formula & space group & case & theory & remark & result \\
\hline
amorphous In-Ga oxide (In:Ga = 2:1) & - & O atom (neighbours Ga at 1.83 Å (which has 4 O), Ga at 1.95 Å (5 O), In at 2.08 Å (6 O); 2.68 Å from the defect) at an O vacancy holding two H (charge 0; as two H on metals; the missing O was bonded to 1 In and 2 Ga; nearest metals Ga at 1.9 Å, Ga at 2.0 Å, In at 2.5 Å, In at 3.1 Å and In at 3.3 Å) & r2SCAN ΔSCF & not checked against measurements; a learned potential made the glass & O 1s chemical shift in binding energy, referenced to the average of all O sites in the defect-free film 0.03 eV \\
bare Rh(111) & - & surface Rh atom (bonded to 9 Rh, and to N and Hf of the adsorbate; 0.3 Å above the adsorbate-free surface's top heavy atom; one of 2 alike) beside intact adsorbed HfCp(NMe2)3, coverage 1.01 per nm² & r2SCAN+rVV10 & partly dissociated, with a bond stretched by over 18% & Rh-Rh bond length (min) 2.63 Å; length of the longest rhodium–rhodium bond 2.84 Å; Rh(surface)-N(adsorbate) bond distance 2.21 Å; Rh(surface)-Hf(adsorbate) bond distance 2.74 Å \\
low quartz (silicon(IV) oxide) & - & hafnium substituting for silicon next to zirconium substituting for silicon, charge +1, spin 1/2, about C1 symmetry, nucleus: Zr with 6 O at 1.90 to 2.82 Å, part of the defect, 2.19 Å from the atom with the most spin & r2SCAN on HSE06 geometries & - & ⁹¹Zr quadrupole coupling constant C$_Q$ -63.0 MHz; atomic spin population (Voronoi partitioning) -0.020 electrons \\
reaction Ir(C2H4)2(acac)* → Ir(C2H4)2* + acac* on Ir(111) precovered with 7.4 Si per nm² & - & 1.61 nm² cell, acac: acetylacetonate & rev-vdW-DF2 & this method missed its lab check on clean surfaces' barriers & energy barrier for the surface reaction from the adsorbed initial state 0.29 eV; apparent activation barrier, referenced to the gas-phase reactant -2.85 eV \\
unsupported (001) nanosheet comprising 4 cationic layers of orthorhombic Pbcn-Hf$_{0.5}$Zr$_{0.5}$O$_2$ & - & indices based on a 5.0 × 5.7 × 5.2 Å unit cell, layered Hf/Zr ordering, bare surfaces & one-shot HSE06 on r2SCAN+rVV10 orbitals and geometries & not checked against measurements; it may have no barrier to the lower form; only metastable & specific surface energy (mean of both faces) 1.57 J m⁻²; energy above the bulk monoclinic (P21/c) polymorph 773.9 meV per cation \\
the reaction Al(iPr-amd)I* → Al(iPr-amd)* + I* on Al-terminated Ni2Al3(10-11) & - & iPr-amd: N,N'-diisopropylacetamidinate & r2SCAN+rVV10//rev-vdW-DF2 & the same calculation in rev-vdW-DF2 missed its lab check & energy barrier for the surface reaction from the adsorbed initial state 0.59 eV \\
C-site O complexed with H in the vicinity of the interface between SiO$_2$ and basal-plane 4H-SiC & - & in the 4H-SiC, 4.2 Å away from interface 1 with SiO$_2$, Si face (0001) & DFT-HSE06 & one site in one model; not checked against measurements & E$_b$ (positive = bound) vs. H_i at 7.0 Å depth in 4H-SiC, E$_F$ = E$_{VBM}$ of 4H-SiC -0.75 eV; H binding energy, interstitial reference 7.0 Å into the 4H-SiC (positive = bound), E$_F$ at the 4H-SiC midgap 2.05 eV; binding energy of H (positive for bound) referenced to the H interstitial 7.0 Å deep in 4H-SiC, E$_F$ at the conduction-band minimum of 4H-SiC 0.81 eV \\
elementary step Si$_2$H$_6$* → SiH$_3$SiH$_2$* + H* on RuSi(110) (CsCl structure, Ru/Si termination) precovered with 7.2 Cl nm⁻² & - & cell cross-section 0.97 nm^2 & harmonic transition-state theory on RPBE//rev-vdW-DF2 & the surface itself rearranges; the layer rearranges into a higher form than its reference, and a lower one may exist & log10 of the rate constant of the forward reaction in s⁻¹ at 200 °C 1.3; log10 of the rate constant of the forward reaction in s⁻¹ at 300 °C 3.4; log10 of the rate constant of the forward reaction in s⁻¹ at 400 °C 4.8 \\
amorphous Si:H at 10 at.% H concentration (cell composition H$_{12}$Si$_{108}$) & - & reaction Si-Si + H2S → Si-SH + H-Si of one molecule with one Si-Si bond, one site selected for a low TS, d(Si–Si) = 2.35 Å, neighbors: 4 Si (attacked atom), 4 Si (leaving atom), angles to the bond at the leaving atom = 99°, 104°, 119° & r2SCAN+rVV10 & this method missed its lab check on reaction energies; a learned potential made the glass; other bonds change too; some cells of the glass have a lower form & Δ$_r$E relative to the infinitely separated molecule and glass, negative if exoergic -0.25 eV \\
β-gallium sesquioxide & No. 12 & germanium substituting for gallium next to zinc substituting for gallium, charge +1, spin 1/2, on the Ga site with 4 O at a mean 1.84 Å and the Ga site with 4 O at a mean 1.84 Å, about C1 symmetry, nucleus: Ga with 4 O at 1.81 to 1.91 Å, 1.91 Å from the atom with the most spin & DFT-HSE06 & the isotropic part lacks core polarization & A$_{iso}$(⁶⁹Ga) -65.8 MHz; b(⁶⁹Ga) (axial hf term, A∥ = a + 2b) -0.96 MHz \\
initially bare Si(100), with buckled dimers (p(2×2)), after adding 13.5 F per nm² & - & one impact of a neutral 75 eV Ar atom, incident along the normal, aimed at a point 0.1 Å from the highest Si atom, on a line that passes 1.30 Å from F 0.8 Å above the top and 1.50 Å from F 0.6 Å above the top, slab at 0 K & RPBE molecular dynamics & not checked against measurements; one trajectory, not a mean & maximum depth d$_{max}$ of Ar below the topmost host atom (negative above it) -0.81 Å; maximum energy imparted to any substrate atom 43.71 eV \\
Sb$_2$Te$_3$ (diantimony tritelluride) & - & primary Sb recoil, tetradymite structure, PKA bonded to 6 Te, 140-atom supercell at 0 K, r2SCAN+rVV10 lattice, recoil along [-1 0.39 0.61 0.14], 19° from the nearest bond direction, impact parameter 1.0 Å with the Te atom 2.8 Å ahead & r2SCAN molecular dynamics & not checked against measurements; the damage lies in a narrow window, as a stronger kick left none; from the kinematics of one head-on collision with a free atom & minimum incident Xe ion energy to transfer the threshold displacement energy (any surviving defect) 19.7 eV; threshold electron energy for any lasting knock-on damage 663 keV \\
4H-carborundum & - & iron interstitial, polytype 4H, total charge Q = +2 & DFT-r2SCAN & - & ⟨q$_{Bader}$⟩ over 3 Si atoms at 2.1 Å from the defect centre 2.69 e; ⟨q$_{Bader}$⟩ over 3 C atoms at 2.1 Å from the defect centre -2.62 e; ⟨q$_{Bader}$⟩ over 3 C atoms at 2.2 Å from the defect centre -2.54 e; ⟨q$_{Bader}$⟩ over 3 Si atoms at 2.6 Å from the defect centre 2.74 e; ⟨q$_{Bader}$⟩ over 3 Si atoms at 3.6 Å from the defect centre 2.72 e \\
TaC (tantalum(IV) carbide) & No. 225 & - & PBEsol on rescaled r2SCAN geometries & - & bulk density of states at the Fermi energy 0.309 states/(eV atom) \\
monoclinic zirconium(IV) oxide & No. 14 & rhodium substituting for zirconium, charge +2, spin 3/2, about C1 symmetry, nucleus: O with 4 Zr at 2.16 to 2.32 Å, 4.81 Å from the atom with the most spin & DFT-HSE06 & a lower, rearranged state exists & ¹⁷O principal hyperfine coupling constant (smallest in magnitude) -0.32 MHz; ¹⁷O principal hyperfine coupling constant (middle by magnitude) -0.43 MHz; ¹⁷O HFC principal value A$_{ii}$ (greatest in magnitude) -4.82 MHz; core correction A$_{1c}$ to the ¹⁷O Fermi-contact hyperfine coupling 1.13 MHz \\
bare monoclinic HfO2(001) & - & surface Hf atom (bonded to 5 O, and to O of the adsorbate; 1.3 Å below the adsorbate-free surface's top heavy atom) beside intact adsorbed Mo(CO)6, coverage 0.95 per nm² & r2SCAN ΔSCF on r2SCAN+rVV10 geometries & its lab check passed, but had no case like this; the surface is metastable, as it has a lower form; a bond of the surface opens; less sure for a transition metal in a compound & ΔE$_B$(Hf 4f7/2) relative to the substrate line -0.09 eV; initial-state Hf 4f7/2 chemical shift referenced to the substrate signal -0.18 eV; Hf 4f7/2 XPS shift due to final-state effects, measured from the substrate's own peak 0.09 eV \\
1T-HfS2 & P-3m1 & Bi on Hf's site & DFT-HSE06 & a further charge may be stable; this method missed its lab check & highest stable charge state 0.00 e; lowest value of q among the stable charge states -1 e \\
amorphous In-Ga-O with In:Ga = 1:2 & - & O atom (bonded to 1 In and 2 Ga; 3.12 Å from the defect) at an O vacancy (charge +2; the missing O was bonded to 1 In and 2 Ga; nearest metals Ga at 2.1 Å, Ga at 2.4 Å, Ga at 2.8 Å, In at 3.2 Å and Ga at 3.4 Å) & DFT-r2SCAN & not checked against measurements; a learned potential made the glass; includes a lasting rearrangement of the glass; without the cell's charged background, about 0.2 eV higher per unit of positive charge; with the core hole its sign may differ & initial-state O 1s binding energy relative to the average for oxygen in the defect-free film -0.13 eV; initial-state chemical shift of the O 1s XPS binding energy from the same atom's defect-free value -0.11 eV \\
3C-SiC:Ti (F-43m, [Ti] = 1.5×10²¹ cm⁻³, 3.12% of C sites) & - & regular array of uncharged dopant atoms, r2SCAN-optimized cell of the undoped host, site point group 3m, spin-orbit effects omitted & LAK on r2SCAN geometries & not checked against measurements & calculated band center of the lowest impurity band in the band gap, measured from the valence band maximum 1.27 eV; calculated minimum energy of the lowest impurity band in the band gap, measured from the valence band maximum 1.09 eV; calculated maximum energy of the lowest defect band in the gap above the valence band edge 1.41 eV; electron filling of the lowest impurity band in the bandgap 100 %; fraction on Ti of the lowest impurity band in the gap 45 %; share on Ti's neighbours of the lowest impurity band in the gap 22 % \\
ZnInGaO$_4$ (IGZO) & No. 160 & strontium substituting for gallium, ordered structure, -1 charge state & DFT-PBEsol & its small supercell probably lowers the symmetry & Sr–O distance to the 3 nearest O neighbors 2.24 Å; Sr–O bond-stretching force constant (3 nearest O neighbours) 8.6 eV/Å²; 4th shortest Sr–O interatomic distance 2.29 Å; Sr–O stretching force constant for the 4th nearest O atom 6.2 eV/Å²; 5th shortest Sr–O interatomic distance 2.36 Å; Sr–O stretching force constant for the 5th nearest O atom 4.6 eV/Å² \\
amorphous In-Ga-Zn oxide (In:Ga:Zn = 1:4:1) & - & In atom (neighbours O at 2.11, 2.13, 2.16, 2.23, 2.24 and 2.27 Å; nearest metal Ga at 3.03 Å; 5.25 Å from the defect) at an O vacancy (charge +1; the missing O was bonded to 2 Ga and 1 Zn; nearest metals Ga at 1.7 Å, Ga at 2.5 Å, Zn at 2.6 Å, Ga at 2.9 Å and Ga at 3.5 Å) & LAK on r2SCAN geometries & not checked against measurements; a learned potential made the glass; it may ionize in a larger cell; the isotropic part lacks core polarization; this form is never the stable one in HSE06 & a$_{iso}$(¹¹⁵In) 89.0 MHz; ¹¹⁵In A-tensor principal value (smallest by absolute value) 87.0 MHz; A$_{mid}$(¹¹⁵In) (hyperfine principal value of intermediate magnitude) 87.0 MHz; ¹¹⁵In HFCC (largest-magnitude principal component) 92.0 MHz \\
BP & F-43m & cleavage on the (100) plane, cut between atomic planes 1.13 Å apart, with P outermost on one side and B on the other, reconstructed in a cell of 3.21 × 6.41 Å & DFT-r2SCAN & not checked against measurements; may depend on the slab's thickness & relaxed W$_{sep}$ (two-surface total, lowest-energy r2SCAN geometry found) 4.84 J m⁻² \\
beryllium-doped ZrO$_2$, antipolar orthorhombic phase (Pbca), 3.12% of cation sites doped, 1.56% of oxygen sites vacant as compensation & - & -2% biaxial strain relative to the polar phase's (111) plane, lowest-energy orientation for this phase, one Zr$_{31}$BeO$_{63}$ SQS cell & HSE06 on r2SCAN+rVV10 geometries & not checked against measurements & offset of the highest occupied level from that of the polar Pca2_1 film, aligned at the anions 0.01 eV; conduction-band offset relative to the polar Pca21 film (anion-aligned) 0.23 eV \\
GaN (gallium mononitride) & - & iron substituting for gallium next to phosphorus substituting for nitrogen, charge +1, spin 2, about C3v symmetry, nucleus: Ga with 4 N at 1.96 Å, 5.58 Å from the atom with the most spin & DFT-HSE06 & may be spin-contaminated & ⁶⁹Ga nuclear quadrupole coupling eQV_zz/h 0.05 MHz; atomic spin population (Voronoi partitioning) 0.000 electrons; N$_p$↑ − N$_p$↓ in the atom's PAW sphere 0.001 electrons \\
otherwise clean InN(10-10) & - & reaction GeH4(g) + NH2* → NH(GeH3)* + H2(g) (exchange with a surface group; the two bonds swap partners) at a surface In atom, a neighbouring N bears H, 1.61 nm² cell & rev-vdW-DF2//r2SCAN+rVV10 & not checked against measurements; the surface rearranged as it relaxed & E$_a$ (relative to an intermediate) 1.02 eV; transition state energy with respect to the isolated reactants 0.35 eV; barrier for the back reaction out of an intermediate 0.93 eV \\
substitutional Se at the Σ5(210)[001] symmetric tilt grain boundary in fcc Cu & - & 0 K tensile test normal to the GB at fixed cross section, one Se solute per 0.14 nm² of GB, bicrystal model with 30 sites, 3.6 Å smallest width and 12 Å GB spacing, elongation relative to the clean bicrystal, tension positive & DFT-r2SCAN & not fully relaxed; a rearranged structure's, as it has already given way in part & σ$_{nn}$(ε = 22.5%) 9.4 GPa; σ$_{nn}$(ε = 24%) 9.6 GPa \\
unsupported monolayer graphene & - & recoil ejection of C from the surface, 21.82 eV of kinetic energy imparted along the outward normal to the outermost C, bound to the surface by 3 C–C bonds, 3.91 nm² supercell at 0 K, one MD run & r2SCAN molecular dynamics & - & carbon height increase Δh at 36.93 fs 3.54 Å; carbon height increase Δh at 47.67 fs 4.08 Å \\
amorphous Ga-Zn-O with Ga:Zn = 1:1 & - & Zn atom (bonded to 3 O; to 4 O without the defect; 1.78 Å from the defect) at an O vacancy (charge 0; the missing O was bonded to 1 Ga and 3 Zn; nearest metals Zn at 1.6 Å, Ga at 1.6 Å, Zn at 1.8 Å, Ga at 3.0 Å and Zn at 3.0 Å) & DFT-r2SCAN & such values missed their lab check; a learned potential made the glass & nuclear quadrupole coupling constant C_Q of ⁶⁷Zn 27.2 MHz; EFG asymmetry parameter η 0.20 \\
corundum (aluminum(III) oxide) & - & iridium substituting for aluminum, charge -3, spin 1/2, about C1 symmetry, nucleus: Al with 6 O at 1.89 to 2.08 Å, 2.56 Å from the atom with the most spin & PBEsol on HSE06 geometries & this charge is never the stable one & ²⁷Al nuclear quadrupole coupling constant (NQCC) 3.81 MHz; atomic spin population (Voronoi partitioning) 0.033 electrons \\
sublimation 1/2 Mg2(C8H11N2)2(tBu)2(s) → MgC12H20N2(g) (C8H11N2 has SMILES CC(C)N=Cc1ccc[n-]1) & - & P$\bar{1}$ molecular crystal with 1 formula unit in the primitive unit cell & r2SCAN-D4//rev-vdW-DF2 & the same calculation in rev-vdW-DF2 missed its lab check on differences between like compounds & ΔE$_{sub}$ (static, no vibrations) 141.7 kJ/mol; Δ$_{sub}$H at 298 K 137.5 kJ/mol \\
non-crystalline In–Ga–Zn oxide with [In]:[Ga]:[Zn] = 1:2:1 & - & O atom (bonded to 2 Ga and 1 Zn; 3.13 Å from the defect) at an O vacancy (charge +2; the missing O was bonded to 2 In and 1 Ga; nearest metals Ga at 2.4 Å, In at 2.4 Å, In at 2.4 Å, Zn at 3.0 Å and In at 3.6 Å) & HSE06 on r2SCAN geometries & such values missed their lab check; a learned potential made the glass & ¹⁷O quadrupole coupling C_Q (eQV_zz/h) -4.89 MHz \\
substitutional Sb on the Zr site in amorphous Zr$_{41}$Si$_{11}$N$_{48}$ & - & unweighted average over sites & DFT-r2SCAN & not checked against measurements; a learned potential made the glass; some hops don't start from their lowest state; other atoms move most in some hops; sites were chosen for an easy hop of the host's atom & jump barrier into an adjacent zirconium vacancy 0.74 eV \\